Computed values

r²SCAN+rVV10 gives an inhibitor layer of acetic acid (bound by AcOH + OH* → C2H3O2* + H2O) on amorphous SiO2 film surface with an areal OH density of 4.1/nm² (simulation cell cross-section 1.45 nm²) (remark: this method missed its lab check on layers' densities and losses; one patch of a glass that a learned potential made; the slab has a lower form) a coverage-dependent reaction energy per added molecule (0 to 0.7 molecules per nm²) of -0.14 eV, a coverage-dependent reaction energy per added molecule (0.7 to 1.4 molecules per nm²) of 0.21 eV, a coverage-dependent reaction energy per added molecule (1.4 to 2.1 molecules per nm²) of -0.02 eV, a coverage-dependent reaction energy per added molecule (2.1 to 2.8 molecules per nm²) of 0.21 eV, a coverage-dependent reaction energy per added molecule (2.8 to 3.4 molecules per nm²) of 0.17 eV and a coverage-dependent reaction energy per added molecule (3.4 to 4.1 molecules per nm²) of 0.61 eV.

rev-vdW-DF2//r²SCAN+rVV10 gives an inhibitor layer of phenol (bound by phenol → C6H5O* + ½ H2) on bare Ru(0001) (1.57 nm² cell) (remark: r2SCAN+rVV10 missed its lab check on layers' densities and losses) a coverage-dependent reaction energy per added molecule (0 to 0.6 molecules per nm²) of -2.70 eV, a coverage-dependent reaction energy per added molecule (0.6 to 1.3 molecules per nm²) of -2.70 eV, a coverage-dependent reaction energy per added molecule (1.3 to 1.9 molecules per nm²) of -2.68 eV, a coverage-dependent reaction energy per added molecule (1.9 to 2.5 molecules per nm²) of -1.70 eV and a coverage-dependent reaction energy per added molecule (2.5 to 3.2 molecules per nm²) of 0.35 eV.

r²SCAN+rVV10 predicts that an inhibitor layer of hexafluoroacetylacetone (enol) (bound by Hhfac → C5HO2F6* + ½ H2) on clean W(110) surface (simulation cell cross-section 1.48 nm²) (remark: this method missed its lab check on layers' densities and losses) has a coverage-dependent reaction energy per added molecule (0 to 0.7 molecules per nm²) of -4.16 eV, a coverage-dependent reaction energy per added molecule (0.7 to 1.3 molecules per nm²) of -4.46 eV, a coverage-dependent reaction energy per added molecule (1.3 to 2 molecules per nm²) of -4.28 eV and a coverage-dependent reaction energy per added molecule (2 to 2.7 molecules per nm²) of -2.03 eV.

BEEF-vdW on rev-vdW-DF2 geometries predicts that an ordered monolayer of the phosphonic acid C8H19O3P (R-PO(OH)2 → RPO3* + H2, R = octyl) on bare Co(0001) surface (remark: not checked against measurements; a small difference, which magnifies errors) has a differential reaction energy per molecule from 3.17 to 3.81 molecules/nm² (negative = favorable) of 0.8 eV and a differential reaction energy per molecule from 3.81 to 4.76 molecules/nm² (negative = favorable) of -3.0 eV.

rev-vdW-DF2//r²SCAN+rVV10 predicts that an inhibitor layer of methanethiol (bound by MeSH + NH2* → CH3S* + NH3) on amorphous Si3N4 with 4.3 NH2 and 4.3 NH per nm² (1.16 nm² cell) (remark: r2SCAN+rVV10 missed its lab check on layers' densities and losses; one patch of a glass that a learned potential made; the slab has a lower form; this layer may not form) has a coverage-dependent reaction energy per added molecule (0 to 0.9 molecules per nm²) of -0.24 eV, a coverage-dependent reaction energy per added molecule (0.9 to 1.7 molecules per nm²) of -0.19 eV, a coverage-dependent reaction energy per added molecule (1.7 to 2.6 molecules per nm²) of -0.12 eV, a coverage-dependent reaction energy per added molecule (2.6 to 3.4 molecules per nm²) of 0.00 eV and a coverage-dependent reaction energy per added molecule (3.4 to 4.3 molecules per nm²) of 0.45 eV.

BEEF-vdW on rev-vdW-DF2 geometries gives an ordered monolayer of the amine C4H11N (R-NH2 → RNH2*, R = butyl) on bare monoclinic WO3(001) substrate (remark: not checked against measurements; a small difference, which magnifies errors) a differential reaction energy per molecule from 1.84 to 3.69 molecules/nm² (negative = favorable) of -1.4 eV.

r²SCAN+rVV10 gives an inhibitor layer of methanesulfonic acid (bound by MeSO3H → CH3SO3* + ½ H2) on bare Cu(111) (1.48 nm² cell) (remark: this method missed its lab check on layers' densities and losses) a coverage-dependent reaction energy per added molecule (0 to 0.7 molecules per nm²) of -1.39 eV, a coverage-dependent reaction energy per added molecule (0.7 to 1.3 molecules per nm²) of -1.31 eV, a coverage-dependent reaction energy per added molecule (1.3 to 2 molecules per nm²) of -1.28 eV, a coverage-dependent reaction energy per added molecule (2 to 2.7 molecules per nm²) of -1.29 eV, a coverage-dependent reaction energy per added molecule (2.7 to 3.4 molecules per nm²) of -1.38 eV and a coverage-dependent reaction energy per added molecule (3.4 to 4 molecules per nm²) of -1.36 eV.

optB88-vdW on rev-vdW-DF2 geometries predicts that an ordered monolayer of the silanetriol C12H28O3Si (O-H* + R-Si(OH)3 → O-Si(OH)2R* + H2O, R = dodecyl) on OH-covered (0001) face of α-Al2O3 bearing 15.3 bridging OH groups per square nanometre (remark: not checked against measurements; the silanes aren't cross-linked; a small difference, which magnifies errors) has a differential reaction energy per molecule from 3.41 to 5.11 molecules/nm² (negative = favorable) of -0.4 eV.

rev-vdW-DF2 gives an ordered monolayer of the alcohol C12H26O (R-OH → RO* + H*, R = dodecyl, H* on a surface anion) on bare monoclinic HfO2(-111) (remark: not checked against measurements; a small difference, which magnifies errors; at one density or more, protons moved, so the layer isn't quite the equation's product) a differential reaction energy per molecule from 2.29 to 4.58 molecules/nm² (negative = favorable) of -2.1 eV.

r²SCAN+rVV10 predicts that an inhibitor layer of aniline (bound by aniline + OH* → C6H6N* + H2O) on disordered RuO2 layer on Ru(0001), with 3.8 OH per nm² (a model of ruthenium's native oxide) (simulation cell cross-section 1.57 nm²) (remark: this method missed its lab check on layers' densities and losses; its electronic state is in doubt; one patch of a glass that a learned potential made; sensitive to the site) has a coverage-dependent reaction energy per added molecule (2.5 to 3.2 molecules per nm²) of -0.70 eV and a coverage-dependent reaction energy per added molecule (3.2 to 3.8 molecules per nm²) of -0.30 eV.

rev-vdW-DF2//r²SCAN+rVV10 predicts that an inhibitor layer of 1,2,4-triazole (bound by triazole → C2H2N3* + ½ H2) on pristine TiN(100) (simulation cell cross-section 1.78 nm²) (remark: r2SCAN+rVV10 missed its lab check on layers' densities and losses) has a coverage-dependent reaction energy per added molecule (3.9 to 4.5 molecules per nm²) of -1.73 eV, a coverage-dependent reaction energy per added molecule (4.5 to 5 molecules per nm²) of -1.26 eV, a coverage-dependent reaction energy per added molecule (5 to 5.6 molecules per nm²) of -1.11 eV and a coverage-dependent reaction energy per added molecule (5.6 to 6.2 molecules per nm²) of 1.27 eV.

optB88-vdW on rev-vdW-DF2 geometries gives an ordered monolayer of the phosphonic acid C12H27O3P (R-PO(OH)2 → RPO3H* + ½ H2, R = dodecyl) on bare Ta(110) surface (remark: not checked against measurements; a small difference, which magnifies errors) a differential reaction energy per molecule from 3.72 to 4.35 molecules/nm² (negative = favorable) of -5.8 eV and a differential reaction energy per molecule from 4.35 to 5.21 molecules/nm² (negative = favorable) of -3.5 eV.

r²SCAN+rVV10 on rev-vdW-DF2 geometries gives an ordered monolayer of the alkene C6H12 (Si-H* + R-CH=CH2 → Si-CH2CH2R*, R = butyl) on Si(111), with one H on each top Si atom (remark: not checked against measurements; a small difference, which magnifies errors) a differential reaction energy per molecule from 3.13 to 3.91 molecules/nm² (negative = favorable) of -1.9 eV and a differential reaction energy per molecule from 3.91 to 5.21 molecules/nm² (negative = favorable) of -0.6 eV.

RPBE//r²SCAN+rVV10 predicts that an inhibitor layer of C6H6 (bound by C6H6 → C6H5* + ½ H2) on clean Mo(110) surface (simulation cell cross-section 1.54 nm²) (remark: r2SCAN+rVV10 missed its lab check on layers' densities and losses) has a coverage-dependent reaction energy per added molecule (0 to 0.7 molecules per nm²) of -0.30 eV, a coverage-dependent reaction energy per added molecule (0.7 to 1.3 molecules per nm²) of -0.06 eV, a coverage-dependent reaction energy per added molecule (1.3 to 2 molecules per nm²) of 0.03 eV, a coverage-dependent reaction energy per added molecule (2 to 2.6 molecules per nm²) of 0.48 eV and a coverage-dependent reaction energy per added molecule (2.6 to 3.3 molecules per nm²) of 2.04 eV.

optB88-vdW//r²SCAN+rVV10 gives an inhibitor layer of acetic acid (bound by AcOH → C2H3O2* + H*) on bare TiSi2(001) in the C54 phase (simulation cell cross-section 1.57 nm²) (remark: r2SCAN+rVV10 missed its lab check on layers' densities and losses; the slab has a lower form) a coverage-dependent reaction energy per added molecule (0 to 0.6 molecules per nm²) of -2.54 eV, a coverage-dependent reaction energy per added molecule (0.6 to 1.3 molecules per nm²) of -2.53 eV, a coverage-dependent reaction energy per added molecule (1.3 to 1.9 molecules per nm²) of -2.29 eV, a coverage-dependent reaction energy per added molecule (1.9 to 2.6 molecules per nm²) of -1.95 eV, a coverage-dependent reaction energy per added molecule (2.6 to 3.2 molecules per nm²) of -2.26 eV and a coverage-dependent reaction energy per added molecule (3.2 to 3.8 molecules per nm²) of -1.12 eV.

optB88-vdW//r²SCAN+rVV10 gives an inhibitor layer of aniline (bound by aniline + OH* → C6H6N* + H2O) on hydroxylated wz-ZnO(0001) slab with a bridging OH surface density of 5.6 nm⁻² (simulation cell cross-section 1.44 nm²) (remark: r2SCAN+rVV10 missed its lab check on layers' densities and losses; the full layer is unfavourable at 200 °C and 100 Pa) a coverage-dependent reaction energy per added molecule (4.2 to 4.9 molecules per nm²) of 0.36 eV and a coverage-dependent reaction energy per added molecule (4.9 to 5.5 molecules per nm²) of 1.39 eV.